compound & symmetry & case & method & result \\
\hline
Sn$_{3}$Si$_{5}$Ge$_{8}$ & R3m & substitutional Sb impurity at the Ge site (SbGe) (site 5 of 8), 1 of 24 replaced & PET-OMat-S (machine-learned potential) & substitution energy 0.54 eV \\
MgCuP & F-43m & - & PET-OMat-S (machine-learned potential) & longitudinal speed of sound in a polycrystal 5.776 km/s; transverse speed of sound in a polycrystal 3.207 km/s; elastic Debye temperature 418.0 K \\